r2SCAN gives ScMg2Ni (Cmcm) a formation energy of -0.18 eV/atom. r2SCAN gives orthorhombic Mn2FeB2 (No. 65) a magnetization M of 1.34 μ_B/atom. a learned potential predicts that rhombohedral MgTiN2 (No. 166) (pair: Mg Ti) has a lowest two-atom swap energy from a machine-learned potential (MLIP-relaxed cells, no DFT relaxation) of 0.49 eV and an E(lowest other ordering) − E(crystal) from an ML potential (ML-relaxed cells without DFT relaxation, smallest cells only unless clearly negative in another) of 19 meV atom⁻¹. r2SCAN predicts that monoclinic AsS2 (No. 5) has a volumetric mass density of 3.03 g/cm^3, an energy relative to competing phases of 18 meV atom⁻¹ and an E_coh of 3.03 eV/atom.